formula; space group; system; method; result
tetragonal Al2NiCoIr2Hf2; #115; -1% uniaxial strain along [100]; DFT-r2SCAN; "average DOS within approximately ±0.2 eV of the Fermi level 0.409 states/eV per atom; electron spin polarization in an energy window around E_F 32.98 %; maximum local spin moment 1.407 μB; elastic strain energy 0.840 meV/atom; uniaxial stress σ (positive in tension) -2.071 GPa"
orthorhombic Pt5IrMo2; #38; +1% biaxial strain in the (001) plane; DFT-r2SCAN; "average DOS within approximately ±0.2 eV of the Fermi level 0.734 states/eV per atom; elastic strain energy 4.314 meV/atom; mean biaxial stress (tension positive) 4.685 GPa"